{"compound": "(0001)-oriented 4H-SiC surface bearing one H per top Si atom", "system": "recoil ejection of SiH from the surface, 13.21 eV of recoil energy imparted along the outward normal to the entire SiH moiety, attached via 3 Si–C bonds with its Si lying 1.49 Å beneath the topmost atom, 0.98 nm² simulation cell, 0 K, single run", "method": "r²SCAN molecular dynamics", "peak restoring force on the SiH group [eV/Å]": 8.37, "Δz of SiH at F_max [Å]": 1.06, "polar emission angle of SiH on clearing the surface [degrees]": 3, "translational kinetic energy of SiH parallel to the surface at the moment of escape [eV]": 0.00, "kinetic part of the SiH rovibrational energy at escape [eV]": 0.17, "lattice kinetic energy as the departing SiH clears the slab [eV]": 1.51}